First-principles data

r2SCAN run on YMnRhGe₂ (space group I4̄m2) finished: zz component of the Y electric-field-gradient tensor in its principal axis system = -1.44 ×10²¹ V/m², ηQ(Y) = 0.42, zz component of the Mn electric-field-gradient tensor in its principal axis system = -0.86 ×10²¹ V/m², ηQ(Mn) = 0.87, modulus of the manganese nuclear quadrupole coupling e²Qq/h = 6.89 MHz, highest ν_NQR(Mn) = 1.86 MHz